DFT results

Task: estimate the r²SCAN result for cubic BaGe2 (space group No. 212).
Answer: magnetic moment 0.00 μ_B/atom